First-principles data

zinc-blende GaP, B interstitial, charge state +1, free-carrier scattering neglected, defect concentration 1 × 10²⁰ cm⁻³ / HSE06 (partly with r2SCAN force constants) + T-matrix and Boltzmann transport (remark: the same calculation in r2SCAN missed its lab check on dopants that give free carriers; the defect's scattering is probably a little low; from a small supercell, whose images affect the defect strongly) / mean phonon-defect scattering rate from the force-constant change alone (0.5 THz): 0.099 ns⁻¹ / mean phonon-defect scattering rate from the force-constant change alone (1 THz): 2.7 ns⁻¹ / mean phonon-defect scattering rate from the force-constant change alone (1.5 THz): 110 ns⁻¹ / mean phonon-defect scattering rate from the force-constant change alone (2 THz): 71 ns⁻¹ / mean phonon-defect scattering rate from the force-constant change alone (3 THz): 67 ns⁻¹
shorted capacitor of polar (Pca21) Hf0.5Zr0.5O2 (001) on Ti-ended TiN(111) and under Ta(110), 8 cation planes thick, ordered alloy, rock-salt TiN and bcc Ta strained to fit the film, abrupt single-domain model, polarization counted from cubic fluorite / spin-polarized r2SCAN+rVV10 on geometries relaxed without spin (remark: not checked against measurements) / energy difference between the polarities (polarized up minus down): -0.27 J/m²
a-GaZnO (Ga:Zn = 2:1), Ga atom (bonded to 4 O; 3.77 Å from the defect) at an O vacancy (charge +2; the missing O was bonded to 2 Ga and 1 Zn; nearest metals Ga at 2.0 Å, Ga at 2.3 Å, Zn at 2.5 Å, Ga at 3.1 Å and Ga at 3.4 Å) / HSE06 on r2SCAN geometries (remark: such values missed their lab check; a learned potential made the glass; includes a lasting rearrangement of the glass; the sign means little, as η is near 1) / quadrupole coupling C_Q of ⁷¹Ga: 21.3 MHz
interstitial Ge in amorphous SiBCN containing 8% H, ensemble mean over amorphous models, lowest-energy site in each / r2SCAN+rVV10 on r2SCAN geometries (remark: not checked against measurements; the glass is a bond-switching model; the guest binds to a flaw of the glass in some cells; charge or spin leaves the guest in some cells; a charge between them is left out, as it didn't stay on the guest; inside a band) / transition level above valence band (+4/+2): -0.82 eV
product complex of the gas-phase protolysis Ir(EtCp)(CO)2 + N2H4 → Ir(NH2NH)(CO)2 + EtCpH, singlet; EtCpH: 1-ethylcyclopentadiene / r2SCAN-D4//ωB97X-D3(BJ) (remark: not checked against measurements) / enthalpy at 298 K relative to the separated reactants: 35.6 kJ/mol
a-InGaZnO (In:Ga:Zn = 1:4:1), O atom (bonded to 1 In, 2 Ga and 1 Zn; 2.98 Å from the defect) at an O vacancy holding two H (charge 0; as two H on metals; the missing O was bonded to 1 In, 1 Ga and 1 Zn; nearest metals Zn at 2.1 Å, Ga at 2.2 Å, In at 2.6 Å, Ga at 2.8 Å and Zn at 3.1 Å) / r2SCAN (remark: such values missed their lab check; a learned potential made the glass) / quadrupole coupling C_Q of ¹⁷O: 2.62 MHz / field-gradient asymmetry η: 0.55
α-Al2O3 (R-3c), Ga on Al's site next to Y on Al's site, in its lowest form at each charge / r2SCAN (remark: not checked against measurements) / lowest principal value of the elastic dipole (positive if it expands the crystal) (charge -2, Fermi level at the valence band top): 29.6 eV / middle principal value of the elastic dipole (positive if it expands the crystal) (charge -2, Fermi level at the valence band top): 57.9 eV / highest principal value of the elastic dipole (positive if it expands the crystal) (charge -2, Fermi level at the valence band top): 57.9 eV
bond-breaking step CH3OH* → CH2OH* + H* on chlorine-precovered molybdenum (110), 8.9 Cl nm⁻², surface cell area 1.12 nm² / harmonic transition-state theory on r2SCAN+rVV10//rev-vdW-DF2 (remark: the same calculation in rev-vdW-DF2 missed its lab check on clean surfaces' barriers; the layer rearranges into a higher form than its reference, and a lower one may exist) / log10 of the forward rate constant in s⁻¹ (200 °C): -3.4 / log10 of the forward rate constant in s⁻¹ (300 °C): -1.0 / log10 of the forward rate constant in s⁻¹ (400 °C): 0.7 / log10 of the backward rate constant in s⁻¹ (300 °C, per site at unit coverages): 9.5 / log10 of the reaction probability per collision from the gas (300 °C, if the layer doesn't block it): -13.6
bare AlN(10-10), band of the antisymmetric Al-N stretch of N bonded to three Al and Hf (the 2nd highest in wavenumber of 3 such; one mode per cell) at the reacting site after the step Hf(NMe2)4 → Hf(NMe2)3* + NMe2*, cell area 0.9 nm² / rev-vdW-DF2 (remark: the product may have lower forms) / mean length of the stretching bonds: 1.898 Å
Ag at the interface of a Σ13 (431)[-111] symmetric tilt bicrystal of fcc Cu, substitutional at Cu site, 1.02 solute atoms/nm² / LAK + Landauer transport (remark: the same calculation in r2SCAN missed its lab check on pure metals' clean boundaries; may not be converged) / specific resistance added to the clean boundary's: 0.008 fΩ m² / specific resistance: 0.155 fΩ m² / mean electron reflection probability: 15.2 % / Landauer conductance per area: 0.9789 ×10¹⁵ S/m²
Ge(111), each top Ge atom capped by one H, after adsorption of 0.8 HCl nm⁻², reaction HCl(g) → HCl(surface, split or whole), 1.25 nm² surface cell / r2SCAN+rVV10 (remark: this method missed its lab check on metals; a rebuilt layer, which a real surface needn't reach) / mean reaction energy (from zero up to this coverage): 0.02 eV
ScPtGa (Pnma) / RPBE + Boltzmann transport (remark: the same calculation in r2SCAN missed its lab check) / electron mean free path at 295 K, as ρλ over the phonon-limited resistivity (along a): 4.30 nm / electron mean free path at 295 K, as ρλ over the phonon-limited resistivity (along b): 4.68 nm / electron mean free path at 295 K, as ρλ over the phonon-limited resistivity (along c): 5.13 nm / current-weighted electron mean free path at 295 K (along a): 4.86 nm / current-weighted electron mean free path at 295 K (along b): 5.11 nm / current-weighted electron mean free path at 295 K (along c): 5.85 nm